Calculated properties

crystal	symmetry	system	theory	remark	result
aluminum nitride	-	Li–S complex (Li_{Al}–S_{N}), charge +1, spin 1, about Cs symmetry, nucleus: N with 4 Al at 1.87 to 1.90 Å, 2.91 Å from the atom with the most spin, mean of 2 alike	r²SCAN on HSE06 geometries	in a test radical the isotropic part was over 25% off the all-electron value	isotropic hyperfine parameter A_iso of ¹⁴N 1.35 MHz; axial part b of the ¹⁴N hyperfine interaction (A∥ = a_iso + 2b) 1.06 MHz
gallium(III) nitride	-	Pd on the Ga site, charge -1, spin 1, about Cs symmetry, nucleus: N with 3 Ga at 1.90 to 1.91 Å and 1 Pd at 2.14 Å, 2.14 Å from the atom with the most spin	DD-PBE0 on HSE06 geometries	-	isotropic hyperfine parameter A_iso of ¹⁴N 16.1 MHz; axial part b of the ¹⁴N hyperfine interaction (A∥ = a_iso + 2b) 5.26 MHz; quadrupolar coupling constant CQ for nitrogen-14 0.44 MHz; spin density integrated over the atom's Voronoi cell 0.225 electrons
h-boron nitride	P63/mmc	Mg–vacancy complex (Mg_{B}–Vac_{N}), at the measured lattice, charge -1, spin 1/2, about Cs symmetry, nucleus: N with 3 B at 1.47 Å and 1 Mg at 2.34 Å, 4.09 Å from the atom with the most spin	PBEsol on HSE06 geometries	-	isotropic hyperfine parameter A_iso of ¹⁴N 3.59 MHz; axial part b of the ¹⁴N hyperfine interaction (A∥ = a_iso + 2b) 0.57 MHz; quadrupolar coupling constant CQ for nitrogen-14 0.18 MHz; spin density integrated over the atom's Voronoi cell 0.011 electrons